C15 ZrCo2 (Fd-3m) (+1.5% biaxial strain in the (001) plane, other dimensions held) was studied in EAM (force field), where its lowest zone-center optical phonon frequency (negative if imaginary) equals 96.89 cm⁻¹.

Within GFN1-xTB (tight binding), WMo2S2Se4 (Cm) (remark: doubtful: it relaxed to a cell whose proportions differ from the given one's by over 8%) is found to have a m_e* of 1.10 m_0.

BeHg3S4 (P-43m) (at 1 GPa) was studied in rSCAN, where its onset energy of strong light absorption (abs. coeff. 10/μm) equals 2.383 eV, its reflectance at 589 nm equals 26.17 %, its RI at 589 nm equals 3.051, its imaginary part of the refractive index at 589 nm equals 0.346, its RI at 193 nm equals 2.303 and its imaginary part of the refractive index at 193 nm equals 1.513.

Within r2SCAN meta-GGA, La3SnN2 (I4/mmm) (external pressure of 3 GPa) is found to have a calculated band-gap energy of 0.00 eV.